Computed values

Calculations on CsHgCo2Br8 (space group R-3) with r²SCAN+U+rVV10 yield an E_form of -0.75 eV atom⁻¹. With r²SCAN+rVV10, we obtain for Ba3Cu2Zn2Sb4 (space group P-3m1) an E_form of -0.74 eV atom⁻¹. Calculations on CrGeVO6 (space group P42nm, no. 102) with r²SCAN+U yield an E_form of -2.16 eV atom⁻¹. With r²SCAN+rVV10, we obtain for C22H15ClN2 (space group P-1, no. 2) an E_form of 0.03 eV atom⁻¹. With r²SCAN+rVV10, we obtain for CsTl2Sb (space group Cmcm, no. 63) an E_form of -0.32 eV atom⁻¹. Calculations on Rb2Na2PaSe4 (space group C2/m) with r²SCAN+rVV10 yield an E_form of -1.46 eV atom⁻¹. Calculations on rhombohedral cobalt hexafluorozirconate with r²SCAN+U yield an E_form of -3.40 eV atom⁻¹. Calculations on Cu2Au (space group Pnma, no. 62) with DFT (r2SCAN) yield an E_form of -0.04 eV atom⁻¹. With DFT (r2SCAN), we obtain for HfZr6Zn2 (space group P-1, no. 2) an E_form of -0.04 eV atom⁻¹. With r²SCAN+U+rVV10, we obtain for CuNpBr6 (space group C2, no. 5) an E_form of -1.14 eV atom⁻¹. Calculations on Ba3Tc2O7 (space group I4/mmm) with DFT (r2SCAN) yield an E_form of -2.51 eV atom⁻¹. Calculations on TiTaNiPd (space group P4mm, no. 99) with DFT (r2SCAN) yield an E_form of -0.39 eV atom⁻¹. Calculations on CaScRh4 (space group F-43m, no. 216) with DFT (r2SCAN) yield an E_form of -0.58 eV atom⁻¹. With r²SCAN+rVV10, we obtain for Na(NO3)2(O2) (space group P-1) an E_form of -0.49 eV atom⁻¹. Calculations on Ca3Mn2Cu2Sb4 (space group P-3m1, no. 164) with DFT (r2SCAN) yield an E_form of -0.72 eV atom⁻¹. Calculations on Cr3RhTe8 (space group R-3m) with r²SCAN+rVV10 yield an E_form of -0.34 eV atom⁻¹.